First-principles data

Formula & Space group & Theory & Remark & Top optical phonon [cm-1] \\
\hline
TiMo$_{3}$Se$_{2}$Te$_{6}$ & No. 156 & r2SCAN+rVV10 & without LO-TO splitting & 326 \\
Cu$_{3}$In & No. 221 & PBEsol & without LO-TO splitting & 213 \\